DFT results

- dication [Cu(C<sub>6</sub>H<sub>5</sub>N<sub>3</sub>)(H<sub>2</sub>O)<sub>5</sub>]²⁺ in water, octahedral, doublet, ligand bound by 1 ring N, protonated at ring N; ligand, in any protonation state: benzotriazole: ωB97M-V/SMD//B3LYP-D4 with no outer waters (remark: a structure keeps a stray imaginary mode) Wiberg bond order from Cu to the ligand's ring N 0.26, lowest Wiberg bond order from Cu to water 0.07, highest Wiberg bond order from Cu to water 0.18
- aqueous [Cu(CHN4)(H2O)2], T-shaped, singlet, ligand bound by 1 ring N; ligand, in any protonation state: tetrazolate: ωB97M-V/SMD//B3LYP-D4 with no outer waters (remark: a structure keeps a stray imaginary mode) Wiberg bond order from Cu to the ligand's ring N 0.29, lowest Wiberg bond order from Cu to water 0.04, highest Wiberg bond order from Cu to water 0.18
- [Cu(C<sub>7</sub>H<sub>6</sub>N<sub>2</sub>)(OH)] in water, linear, singlet, ligand bound by 1 ring N, protonated at ring N; ligand, in any protonation state: benzimidazole: ωB97M-V/SMD//B3LYP-D4 with no outer waters Wiberg bond order from Cu to the ligand's ring N 0.28, Wiberg bond order from Cu to hydroxide 0.30
- aqueous [Cu(CH2N5)2]⁻, linear, singlet, ligand bound by 2 ring N; ligand, in any protonation state: 5-aminotetrazolate: ωB97M-V/SMD//B3LYP-D4 with no outer waters Wiberg bond order from Cu to the ligand's ring N 0.29
- aqueous [Cu(C3H4N2)2(H2O)4]²⁺, octahedral, doublet, ligand bound by 2 ring N, protonated at ring N ×2; ligand, in any protonation state: pyrazole: ωB97M-V/SMD//B3LYP-D4 with no outer waters Wiberg bond order from Cu to the ligand's ring N 0.25, lowest Wiberg bond order from Cu to water 0.05, highest Wiberg bond order from Cu to water 0.16